[r2SCAN+rVV10//rev-vdW-DF2] NH2 adsorbed on Ir(111) with a precoverage of 2.9 PF3 nm⁻², surface cell area 1.03 nm² (remark: the same calculation in rev-vdW-DF2 missed its lab check on clean surfaces): ΔE_form (ref. NH3(g) and H2(g)) = -0.53 eV, change in adsorption energy relative to the clean surface (positive = weaker binding) = 0.07 eV
[PW6B95-D3(BJ)//ωB97X-D3(BJ)] the gas-phase protolysis Mo(OH)2Cl3 + H2O → Mo(OH)3Cl2 + HCl (remark: the same calculation in ωB97M-V missed its lab check on activation energies): doublet TS enthalpy relative to isolated reactants (T = 298 K) = 12.5 kJ/mol
[DD-PBE0 on HSE06 geometries] wurtzite GaN (P63mc), Mn on Ga's site next to Sn on Ga's site, charge 0, spin 5/2, about C1 symmetry, nucleus: Ga with 4 N at 1.90 to 1.96 Å, 3.14 Å from the atom with the most spin (remark: the isotropic part lacks core polarization): isotropic hyperfine parameter a(⁶⁹Ga) = 8.80 MHz, axial hyperfine coupling constant b of ⁶⁹Ga (with A∥ = a + 2b) = 0.59 MHz
[DFT-PBEsol] bare Ru(0001), band of the rock of CH3 bonded to C (mixed with the skeletal bend at N bonded to two C and Ru; the 5th highest in wavenumber of 5 such; one mode per cell) at the reacting site after the step SiH3(NiPr2) → SiH3* + NiPr2*, 1.0 nm² cell (remark: not checked against measurements; the product may have lower forms): out-of-plane IR intensity per cell = 0.0 km/mol
[r2SCAN ΔSCF on r2SCAN+rVV10 geometries] hydroxylated wurtzite ZnO(0001) (5.6 bridging OH/nm²), surface Zn atom (bonded to H and 3 O; 1.4 Å below the adsorbate-free surface's top heavy atom) beside reacted B2H6 (rearranged), coverage = 0.92/nm2 (remark: its lab check passed, but had no case like this; the slab has an unscreened polarization field; other products may be lower): ΔBE_final(Zn 2p3/2) vs. substrate peak = -0.09 eV
[RPBE ΔSCF on r2SCAN+rVV10 geometries] bare TiN(100), W atom (bonded to 5 Cl, and to N of the surface) of intact adsorbed WCl5, coverage 0.86 per nm² (remark: not checked against measurements; about the mean of a spin-split line; less sure for a transition metal in a compound): XPS chemical shift of W 4f7/2 vs. W bonded to 6 F in WF6(g) (adsorbate-free surface work function added) = -10.44 eV
[DFT-r2SCAN] a-InGaZnO4 at a low density of 4.75 g/cm³, O atom (bonded to 1 Ga and 2 Zn; 3.59 Å from the defect) at an O vacancy (charge 0; the missing O was bonded to 2 In and 1 Ga; nearest metals In at 1.5 Å, Ga at 1.7 Å, Zn at 2.5 Å, In at 2.7 Å and Ga at 3.0 Å) (remark: such values missed their lab check; a learned potential made the glass; includes a lasting rearrangement of the glass; the sign means little, as η is near 1): electric quadrupole coupling constant C_Q of the O-17 nucleus = 4.76 MHz, η (EFG) = 0.90
[DD-RSH-CAM + a hydrogenic model with r2SCAN's band mass] Al8 As7 Sb1 (F-43m), Li_i defect, alloy with ordered site occupancies (remark: a lower state may be missing; this method missed its lab check): charge-state transition level (+1/0) referenced to the VBM = 1.75 eV, charge-state transition level (+1/0) under the CBM = 0.03 eV
[harmonic transition-state theory on optB88-vdW//rev-vdW-DF2] reaction Rh(CH2CHCHCH2)(Cp)* → Rh(cyclo[CCHCHCHCH])(CH2CHCHCH2)* + H* on Rh(111) precovered with 5.7 NH per nm², surface cell area 1.57 nm² (remark: the same calculation in rev-vdW-DF2 missed its lab check on clean surfaces' barriers; may be too fast, as any rise to the separated fragments isn't counted): log10 of the reactive sticking coefficient at 300 °C, neglecting site blocking by the layer = -0.2
[BEEF-vdW on rev-vdW-DF2 geometries] clean (100) facet of MgO, ordered monolayer of the amine C4H11N (R-NH2 → RNH2*, R = butyl), packing density 4.55 molecules/nm², 2 per supercell (remark: not checked against measurements): energy change per molecule on reaction of the gas with the uncoated surface (negative if energy is released) = -0.65 eV
[r2SCAN+rVV10] a shorted capacitor of wurtzite Al0.67Sc0.33N (0001) between Ti-ended TiN(111) electrodes, 8 cation planes thick, ordered alloy with zigzag chains of the rarer cation, rock-salt TiN strained to fit the film, single domain, with 1/3 O added for each outermost cation at its top interface, polarized away from the top interface, at the interface that the polarization points toward (remark: not checked against measurements; the electrode is strained by up to 5.6%; an interface reacted): Sc(film)–Ti(electrode) contacts per unit interface area = 25.3 per nm², shortest contact distance between film Sc and electrode Ti atoms = 2.77 Å, average Sc(film)–Ti(electrode) contact distance = 3.69 Å, Al(film)–Ti(electrode) contacts per unit interface area = 21.7 per nm², shortest contact distance between film Al and electrode Ti atoms = 3.02 Å, average Al(film)–Ti(electrode) contact distance = 3.04 Å
[r2SCAN+rVV10] InN (10-10) surface, otherwise clean, reaction C2H5* → H* + C2H4(g) (β-hydride elimination; the group's β H atom goes to a surface N atom that is three or more bonds from its site) at two bonded surface atoms (In-C2H5 and N-H), 1.61 nm² surface cell (remark: not checked against measurements): E_rxn to fully separated products = 0.61 eV, pre-desorption reaction energy (to adsorbed products) = 0.09 eV, energy cost of desorbing the gaseous product from the surface = 0.53 eV
[transition-state theory on RPBE] isolated Pd adatom on Co(0001) at an A step (square microfacet) (remark: the same calculation in r2SCAN+rVV10 missed its lab check on barriers): per-path rate constant for adatom hopping on the terrace at 25 °C = 2e+10 s⁻¹, per-path rate constant for adatom hopping on the terrace at 100 °C = 4.8e+10 s⁻¹
[DFT-r2SCAN] beta-Si3N4 (P63/m), Mg on Si's site next to Si on N's site, on the N site with 3 Si neighbours at a mean 1.73 Å, net spin 1 μB at charge 0 and 0 μB at charge -1, in a metastable form at charge 0 (remark: it has rearranged away from the named sites; such values missed their lab check): photoluminescence linewidth at 0 K for recombination of a conduction-band electron with the defect in charge state 0 = 0.49 eV, luminescence band width at 0 K for capture of a hole by the defect with charge -1 = 0.51 eV
[harmonic transition-state theory on optB88-vdW//rev-vdW-DF2] elementary step CH3OH* → CH3* + OH* over Mo(110) in the presence of 7.1 preadsorbed CO species per nm², surface cell area 1.12 nm² (remark: the same calculation in rev-vdW-DF2 missed its lab check on clean surfaces' barriers; a lower path, on which other bonds change too, may exist): log10 of the forward rate coefficient in s⁻¹ at 200 °C = 1.9, log10 of the forward rate coefficient in s⁻¹ at 300 °C = 4.0, log10 of the forward rate coefficient in s⁻¹ at 400 °C = 5.5, log10 of the reverse rate constant in s⁻¹ at 300 °C, per site at unit coverages = -9.0
[HSE06 ΔSCF on r2SCAN geometries] hexagonal lanthana (P-3m1), Si_La-F_O associate, charge +2, on the O site with 6 La at 2.73 Å, atom: Si with 4 O at 1.65 to 1.68 Å, part of the defect (remark: such values missed their lab check; the frozen core may make Si's shifts 10 to 20% too large): Si 2p core-level binding energy shift relative to substitutional Si on the La site in charge state +1 = 0.10 eV
[r2SCAN on HSE06 geometries] wurtzite aluminum nitride, Va_Al-Si_Al associate, charge +1, spin 3/2, about C1 symmetry, nucleus: Al with 4 N at 1.87 to 1.89 Å, 4.64 Å from the atom with the most spin (remark: the ground state is unsure; the isotropic part lacks core polarization): ²⁷Al isotropic hyperfine coupling constant = -9.38 MHz, axial part b of the aluminum-27 hyperfine interaction (A∥ = A_iso + 2b) = 0.23 MHz
[ωB97X-D3(BJ)] gas-phase protolytic ligand exchange between MoI4 and (CH3)3CNH2 forming Mo((CH3)3CNH)I3 and HI: reaction entropy ΔS_r (298 K, 1 bar) = -10.1 J/(mol K), change in zero-point energy on reaction = -14.7 kJ/mol
[r2SCAN+rVV10] vacancy-compensated Ba-doped ZrO2 in the antipolar Pbca structure, 6.25% Ba on cation sites, 3.12% V_O on O sites, in-plane cell vectors of the polar phase's (111) plane scaled by 0% biaxial strain, own orientation of lowest energy, one special quasi-random Zr30Ba2O62 cell: Ba effective coordination number = 7.2, average bond distance of Ba to its bonded neighbors = 2.641 Å, Zr effective coordination number = 6.5, average bond distance of Zr to its bonded neighbors = 2.143 Å, O effective coordination number = 3.2, average bond distance of O to its bonded neighbors = 2.142 Å
[LDA on r2SCAN+rVV10 geometries] a shorted capacitor of polar (Pca21) HfO2 (001) between Ti-ended TiN(111) electrodes, 8 cation planes thick, rock-salt TiN strained to fit the film, abrupt single-domain model, polarization counted from cubic fluorite, with 1/2 O added for each outermost cation at its top interface, polarized toward the top interface (remark: not checked against measurements; includes any change in the interface's reconstruction): energy relative to the stoichiometric interface (O2 reference at 0 K, uncorrected) = -6.03 eV per O added
[DFT-r2SCAN] monoclinic HfO2 (P21/c), Mg on Hf's site next to a vacancy of O, on the O site with 3 Hf neighbours at a mean 2.08 Å, net spin 0 μB at charge 0 and 1 μB at charge -1, in a metastable form at charge 0 (remark: such values missed their lab check): Franck–Condon energy E_FC in final charge state 0, from the ground-state geometry of initial charge state -1 = 1.16 eV, mean number of phonons emitted (Huang–Rhys factor) on relaxing in charge state 0 from the charge -1 geometry = 37, effective vibrational quantum ħΩ at charge 0 along the generalized coordinate Q between charge states 0 and -1 = 26 meV, Franck–Condon energy E_FC in final charge state -1, from the ground-state geometry of initial charge state 0 = 1.08 eV, mean number of phonons emitted (Huang–Rhys factor) on relaxing in charge state -1 from the charge 0 geometry = 34, effective vibrational quantum ħΩ at charge -1 along the generalized coordinate Q between charge states 0 and -1 = 26 meV
[HISS] hydrogen interstitial defect in amorphous In-Ga-Sn oxide of metal composition In:Ga:Sn = 4:1:1, site-averaged (remark: a learned potential made the glass; not checked against measurements): conduction band minimum minus the (+1/-1) transition level (hydride centers only at charge -1) = -1.01 eV
[DFT (LDA)] polar Pca2₁ phase of ZrO2 with 6.25 cat.% Sr and compensating vacancies on 3.12% of O sites, (111) thin film, -2% epitaxial strain, one Zr30Sr2O62 SQS supercell, lowest unconstrained path found for ferroelectric switching of 32 f.u. (remark: not checked against measurements; the path passes a structure below both polar states): energy barrier for polarization reversal = 27.3 meV per formula unit
[HSE06 on r2SCAN geometries] amorphous InGaZnO_x (In/Ga/Zn molar ratio 5/1/6), O atom (bonded to 2 In and 2 Zn; 3.04 Å from the defect) at an O vacancy holding one H (charge +1; as H on metal; the missing O was bonded to 3 In; nearest metals In at 2.1 Å, In at 2.3 Å, In at 2.5 Å, Zn at 3.4 Å and In at 3.5 Å) (remark: such values missed their lab check; a learned potential made the glass; the sign means little, as η is near 1): electric quadrupole coupling constant C_Q of the O-17 nucleus = -2.87 MHz